Computed values

compound  theory  remark  result
glassy iron-boron-phosphorus (56 at.% Fe, 20 at.% B and 24 at.% P)  r2SCAN  a learned potential made the glass  harmonic c_V at 500 K 0.567 kJ/(kg K); harmonic c_V at 600 K 0.579 kJ/(kg K)
glassy Zn28.1Zr12.1Ga3O56.8  r2SCAN+rVV10  a learned potential made the glass  harmonic c_V at 500 K 0.559 kJ/(kg K); harmonic c_V at 600 K 0.575 kJ/(kg K)
glassy Sc13.6Hf12.9Zr10.3O55.6N7.6  r2SCAN+rVV10  a learned potential made the glass  harmonic c_V at 500 K 0.460 kJ/(kg K); harmonic c_V at 600 K 0.475 kJ/(kg K)
amorphous Zn67Ge25In8 oxide  r2SCAN+rVV10  a learned potential made the glass  harmonic c_V at 100 K 0.227 kJ/(kg K); harmonic c_V at 150 K 0.320 kJ/(kg K); harmonic c_V at 200 K 0.390 kJ/(kg K); harmonic c_V at 250 K 0.442 kJ/(kg K); harmonic c_V at 300 K 0.480 kJ/(kg K); harmonic c_V at 400 K 0.530 kJ/(kg K)
amorphous Sb35Ge7Se58  r2SCAN+rVV10  a learned potential made the glass  harmonic c_V at 500 K 0.263 kJ/(kg K); harmonic c_V at 600 K 0.264 kJ/(kg K)
glassy Al40.7Ba5O31N23.4  r2SCAN+rVV10  a learned potential made the glass  harmonic c_V at 500 K 0.801 kJ/(kg K); harmonic c_V at 600 K 0.842 kJ/(kg K)
glassy Sn16.2Ge8.8W6.2O68.8  r2SCAN+rVV10  a learned potential made the glass  harmonic c_V at 100 K 0.162 kJ/(kg K); harmonic c_V at 150 K 0.238 kJ/(kg K); harmonic c_V at 200 K 0.297 kJ/(kg K); harmonic c_V at 250 K 0.343 kJ/(kg K); harmonic c_V at 300 K 0.378 kJ/(kg K); harmonic c_V at 400 K 0.425 kJ/(kg K)
amorphous Ge33Se51Te16  r2SCAN+rVV10  a learned potential made the glass  harmonic c_V at 100 K 0.204 kJ/(kg K); harmonic c_V at 150 K 0.243 kJ/(kg K); harmonic c_V at 200 K 0.263 kJ/(kg K); harmonic c_V at 250 K 0.273 kJ/(kg K); harmonic c_V at 300 K 0.279 kJ/(kg K); harmonic c_V at 400 K 0.286 kJ/(kg K)
amorphous Nb94Si6 oxide  r2SCAN+rVV10  a learned potential made the glass  harmonic c_V at 500 K 0.589 kJ/(kg K); harmonic c_V at 600 K 0.611 kJ/(kg K)
amorphous Ta60Ti40 oxide  r2SCAN+rVV10  a learned potential made the glass  harmonic c_V at 500 K 0.438 kJ/(kg K); harmonic c_V at 600 K 0.455 kJ/(kg K)
melt-quenched amorphous nickel-tantalum-aluminum-silicon (55 at.% Ni, 20 at.% Ta, 10 at.% Al and 15 at.% Si)  r2SCAN  a learned potential made the glass  harmonic c_V at 100 K 0.176 kJ/(kg K); harmonic c_V at 150 K 0.236 kJ/(kg K); harmonic c_V at 200 K 0.269 kJ/(kg K); harmonic c_V at 250 K 0.288 kJ/(kg K); harmonic c_V at 300 K 0.300 kJ/(kg K); harmonic c_V at 400 K 0.313 kJ/(kg K)
amorphous Ge30Nb26Ta24Hf20 oxide  r2SCAN+rVV10  a learned potential made the glass  harmonic c_V at 500 K 0.440 kJ/(kg K); harmonic c_V at 600 K 0.457 kJ/(kg K)
glassy germanium-antimony-selenium (21 at.% Ge, 25 at.% Sb and 54 at.% Se)  r2SCAN+rVV10  a learned potential made the glass  harmonic c_V at 100 K 0.207 kJ/(kg K); harmonic c_V at 150 K 0.241 kJ/(kg K); harmonic c_V at 200 K 0.257 kJ/(kg K); harmonic c_V at 250 K 0.266 kJ/(kg K); harmonic c_V at 300 K 0.270 kJ/(kg K); harmonic c_V at 400 K 0.275 kJ/(kg K)
amorphous Sb40As21Si9Se30  r2SCAN+rVV10  a learned potential made the glass  harmonic c_V at 100 K 0.195 kJ/(kg K); harmonic c_V at 150 K 0.229 kJ/(kg K); harmonic c_V at 200 K 0.245 kJ/(kg K); harmonic c_V at 250 K 0.255 kJ/(kg K); harmonic c_V at 300 K 0.260 kJ/(kg K); harmonic c_V at 400 K 0.266 kJ/(kg K)
amorphous La85Al15 oxide  r2SCAN+rVV10  a learned potential made the glass  harmonic c_V at 500 K 0.396 kJ/(kg K); harmonic c_V at 600 K 0.404 kJ/(kg K)
glassy Si33.9B8.5O11.5N46.1  r2SCAN+rVV10  a learned potential made the glass  harmonic c_V at 100 K 0.167 kJ/(kg K); harmonic c_V at 150 K 0.319 kJ/(kg K); harmonic c_V at 200 K 0.464 kJ/(kg K); harmonic c_V at 250 K 0.595 kJ/(kg K); harmonic c_V at 300 K 0.707 kJ/(kg K); harmonic c_V at 400 K 0.880 kJ/(kg K)